Calculations on an O atom (bonded to 2 Ga and 1 Zn; 2.82 Å from the defect) at an O vacancy holding two H (charge +2; as one H on metal and a hydroxyl; the missing O was bonded to 1 Ga and 2 Zn; nearest metals Ga at 1.7 Å, Zn at 2.1 Å, Zn at 2.1 Å, Zn at 2.9 Å and Zn at 3.8 Å) in amorphous gallium-zinc oxide (1:1 Ga:Zn) with HSE06 on r2SCAN geometries (remark: such values missed their lab check; a learned potential made the glass) yield a ¹⁷O C_Q of 5.40 MHz. Calculations on an O atom (bonded to 4 Zn; 3.31 Å from the defect) at interstitial H (charge +1; as a hydroxyl; nearest metals Zn at 2.3 Å, Zn at 2.5 Å, In at 2.6 Å, In at 2.9 Å and Zn at 2.9 Å) in amorphous In-Zn oxide (In:Zn = 1:3) with r2SCAN (remark: such values missed their lab check; a learned potential made the glass; includes a lasting rearrangement of the glass) yield a ¹⁷O C_Q of -2.92 MHz and an electric field gradient asymmetry parameter of 0.73. Calculations on an O atom (bonded to 3 In; 3.70 Å from the defect) at an O vacancy holding two H (charge +2; as one H on metal and a hydroxyl; the missing O was bonded to 4 In; nearest metals In at 2.1 Å, In at 2.3 Å, In at 2.3 Å, In at 2.7 Å and Zn at 3.7 Å) in amorphous indium-zinc oxide (2:1 In:Zn) with HSE06 on r2SCAN geometries (remark: such values missed their lab check; a learned potential made the glass) yield a ¹⁷O C_Q of 5.91 MHz. With r2SCAN, we obtain for an O atom (bonded to 2 In and 2 Zn; 2.49 Å from the defect) at interstitial H (charge +1; as a hydroxyl; nearest metals Zn at 2.6 Å, In at 2.6 Å, In at 2.7 Å, In at 2.7 Å and In at 2.8 Å) in a-InGaZnO (In:Ga:Zn = 5:1:3) (remark: such values missed their lab check; a learned potential made the glass) a ¹⁷O C_Q of -1.38 MHz and an electric field gradient asymmetry parameter of 0.83.